Computed values

r²SCAN+D3(BJ) predicts that a sheet of ZrTe3 [P21/m] (3 layers) has a calculated E<sub>g</sub> of 0.00 eV. Experimentally, bulk ZrTe3 (monoclinic, P21/m) has a band gap of 0 eV (a metal, no gap).
DFT (PBEsol) gives the (010) surface of lanthanum indate (LaInO<sub>3</sub>) [#11] (8.2 Å film) a surface energy γ of 0.88 J m-2.
r²SCAN+D4 predicts that a neutral H interstitial in CaZn [Cmcm] (24-atom cell) has a D(E) averaged from about 0.4 eV below to about 0.4 eV above E<sub>F</sub> of 0.676 states/eV per atom.
DFT (PBEsol) predicts that the (110) surface of Fe<sub>2</sub>NbV [#123] (7.9 Å film) (remark: doubtful) has a net spin moment of 0.25 μ_B/atom.
rMS-RPBEl gives a two-dimensional (2D) nanosheet of Li2IrCl6 [R-3] (thickness 1 layer) a D(E) averaged from about 0.2 eV below to about 0.2 eV above E<sub>F</sub> of 0.680 states/eV per atom, a spin polarization near E<sub>F</sub> of -92.00 % and a maximum atom-resolved spin moment of 0.622 Bohr magnetons.
HSE06 hybrid DFT predicts that O<sub>6</sub>Pb<sub>2</sub>SnTi [#146] (remark: doubtful: it relaxed to a cell whose proportions differ from the given one's by over 8%) has a calculated maximum bandgap in the neighbourhood of the Fermi energy of 3.759 eV and a calculated gap between the highest occupied and lowest unoccupied levels of 3.759 eV.
HSE06 hybrid DFT gives In3GaS4 [Pm] a cell length a of 5.032 Å, a unit cell dimension b of 3.872 Å and a unit cell dimension c of 10.27 Å.
DFT (PBEsol) gives Ir<sub>3</sub>NiZr<sub>2</sub> [#166] a D(E) averaged from about 0.4 eV below to about 0.4 eV above E<sub>F</sub> of 0.973 states/eV per atom.
HSE06 hybrid DFT predicts that the (10-11) surface of gallium antimonide (GaSb) [#166] (11.1 Å film) (remark: doubtful: it includes the strain energy of another functional's geometry) has a surface energy γ of 0.97 J m-2.
HSE06 hybrid DFT gives the (0001) surface of Ge<sub>2</sub>Ni<sub>3</sub> [#166] (18.3 Å film) a D(E) averaged from about 0.2 eV below to about 0.2 eV above E<sub>F</sub> of 0.386 states/eV per atom.
PET-MAD-S 1.6 (machine-learned potential) gives Sr<sub>2</sub>Zn<sub>3</sub> [#64] a formation energy from the elements of -0.20 eV/atom.
HSE06 hybrid DFT gives the (100) surface of AgBaGa<sub>3</sub> [#107] (9.0 Å film) an E<sub>vac</sub> − E<sub>F</sub> of 3.33 eV.
HSE06 hybrid DFT gives CSi<sub>7</sub> [#8] a D(E) averaged from about 0.4 eV below to about 0.4 eV above E<sub>F</sub> of 0.032 states/eV per atom.
HSE06 hybrid DFT gives the (010) surface of Cu<sub>2</sub>MgSe<sub>3</sub>SiTe [#8] (12.2 Å film) a surface energy γ of 0.46 J m-2.
r²SCAN+rVV10+SOC predicts that the (110) surface of Hf2PdAu3 [P4mm] (4.9 Å film) (remark: doubtful: it includes the strain energy of another functional's geometry) has a surface energy γ of 1.73 J m-2.
HSE06 hybrid DFT predicts that the (100) surface of YSc2N3 [Pmmn] (6.5 Å film) has a calculated E<sub>g</sub> of 1.95 eV.
PET-OMat-S (machine-learned potential) gives neutral V<sub>Ir</sub> (site 2 of 3) in CuIr<sub>4</sub>La<sub>2</sub>Si<sub>3</sub> [#115] (30-atom cell, from the pure elements) a formation energy E<sub>f</sub> of 2.60 eV.
HSE06 hybrid DFT gives Zn<sub>Cu</sub> (4-fold site) in As<sub>4</sub>Ca<sub>2</sub>Cu<sub>3</sub>Mg [#115] (1 in 12) a D(E) averaged from about 0.4 eV below to about 0.4 eV above E<sub>F</sub> of 0.093 states/eV per atom.
DFT-LDA gives FeGe<sub>2</sub>NbSc [#12] (remark: doubtful: the average over energy may be far from the value at the Fermi level itself, and can even change the other way) a D(E) averaged from about 0.4 eV below to about 0.4 eV above E<sub>F</sub> of 0.736 states/eV per atom.
MACE-MPA-0 (machine-learned potential) predicts that MnNiN2 [I-42d] has a lowest Γ-point phonon frequency excluding acoustic modes (imaginary reported as negative) of 56.31 cm⁻¹.
HSE12 predicts that the (100) surface of AuCoCu<sub>4</sub>Sn<sub>6</sub> [#12] (18.7 Å film) has an E<sub>vac</sub> − E<sub>F</sub> of 4.57 eV.
DFT-LDA predicts that CuGaSnSiO6 [R3] has a D(E) averaged from about 0.4 eV below to about 0.4 eV above E<sub>F</sub> of 0.442 states/eV per atom.
r2SCAN meta-GGA predicts that Pt<sub>3</sub>Yb [#221] has a calculated E<sub>g</sub> of 0.00 eV.
r2SCAN meta-GGA gives the (11-20) surface of Pb2CdSeTe2 [P3m1] (4.4 Å film) an EA of 3.67 eV.